## Fe2ScO6 (P-31m)
GGA-PBE results
magnetic moment: 0.00 μB per atom

## MgSe (No. 136)
r2SCAN meta-GGA results
ΔEf: -1.44 eV atom⁻¹
observed: MgSe (phase not stated): formation enthalpy -65.2 kcal/mol (298 K)

## perovskite LaZrO2N
GGA-PBE results
magnetic moment: 0.00 μB per atom

## BeFeN2 (Pna21)
r2SCAN meta-GGA results
ΔEf: -0.36 eV atom⁻¹

## CuNbS2 (P-6m2)
r2SCAN meta-GGA results
calculated band gap Eg: 0.08 eV

## Pb2GeSiO6 (No. 31)
HSE06 hybrid DFT results
calculated minimum direct energy gap: 4.53 eV

## LiLaSiO4 (No. 82)
r2SCAN, harmonic results
softest optical mode frequency at the Γ point (r2SCAN, negative for an unstable mode): 168 cm-1
ω_max(Γ) (r2SCAN, no LO-TO splitting): 886 cm-1
minimum r2SCAN phonon frequency at cell-doubling zone-boundary points (negative if imaginary): 78 cm-1
largest imaginary phonon frequency (r2SCAN, given as negative, 0 if none): 0 cm-1
ω_max (r2SCAN): 990 cm-1
phonon DOS centroid (r2SCAN): 438 cm-1

## NaNbV2O8 (No. 4)
r2SCAN+rVV10 results
shear modulus μ: 36 GPa
Young's modulus: 87 GPa

## MgRhAs (No. 194)
r2SCAN meta-GGA results
ΔEf: -0.45 eV atom⁻¹

## CeRhGe (No. 62)
r2SCAN meta-GGA results
calculated band gap Eg: 0.00 eV

## MgAl2H8 (No. 12)
r2SCAN meta-GGA results
theoretical density: 1.36 g/cc
energy relative to competing phases: 22 meV atom⁻¹
E_coh: 2.61 eV atom⁻¹
observed: MgAl2H8 (P-3m1): density 1.1 g/cm³

## (P4S4)(NH3)2 (No. 1)
r2SCAN+D4 results
V/N: 16.6 Å^3/atom

## ScZrAl2 (Amm2)
r2SCAN meta-GGA results
calculated band gap Eg: 0.00 eV

## LaCrOSe2 (Pnma)
r2SCAN meta-GGA results
theoretical density: 6.21 g/cc
energy relative to competing phases: -36 meV atom⁻¹
E_coh: 5.23 eV atom⁻¹

## YNbN2I2 (C2/m)
r2SCAN+D4 results
V/N: 25.5 Å^3/atom

## YBiCl6 (No. 174)
r2SCAN meta-GGA results
theoretical density: 4.21 g/cc
energy relative to competing phases: 26 meV atom⁻¹
E_coh: 3.64 eV atom⁻¹

## NaNiFeO3 (No. 11)
r2SCAN meta-GGA results
theoretical density: 5.12 g/cc
energy relative to competing phases: 35 meV atom⁻¹
E_coh: 4.70 eV atom⁻¹

## CrNbO4 (No. 65)
r2SCAN+U+rVV10 results
V/N: 10.8 Å^3/atom

## MgZnO2 (R-3m)
r2SCAN meta-GGA results
theoretical density: 5.32 g/cc

## LaAgSI2 (No. 166)
r2SCAN+rVV10 results
ΔEf: -1.43 eV atom⁻¹

## ordered Cs0.625Na0.375Br (No. 47), gap: G0W0, wavelength: 589, thickness: 500
r2SCAN+rVV10 with independent particles and G0W0's gap, where absorption reaches 1 per μm results
absorption onset (α = 1 μm⁻¹): 6.51 eV

## HgGeF6 (No. 148)
r2SCAN+rVV10 results
calculated band gap Eg: 3.40 eV

## MnV2O5 (P1)
r2SCAN+U results
calculated band gap Eg: 0.41 eV

## Li2CdGe (No. 216)
r2SCAN meta-GGA results
ΔEf: -0.32 eV atom⁻¹

## FeMoI4Cl (No. 12)
HSE06 hybrid DFT results
HSE06 band gap: 2.70 eV

## CaC4O4 (I41/amd)
r2SCAN meta-GGA results
calculated band gap Eg: 4.29 eV

## CsIr2GeSb (No. 107)
r2SCAN meta-GGA results
ΔEf: -0.40 eV atom⁻¹

## RbBa2Cr2F11 (I4/mmm)
r2SCAN+U+rVV10 results
magnetic moment: 0.00 μB per atom

## Li2TcCl6 (No. 12)
r2SCAN+rVV10 results
ΔEf: -1.39 eV atom⁻¹

## RaYMn2O6 (No. 26)
r2SCAN meta-GGA results
V/N: 11.8 Å^3/atom

## LaCu4Al4 (No. 63), ISPIN = 1
r2SCAN meta-GGA results
ΔEf: -0.30 eV atom⁻¹

## NaLaPtSn (No. 216)
GGA-PBE results
V/N: 22.6 Å^3/atom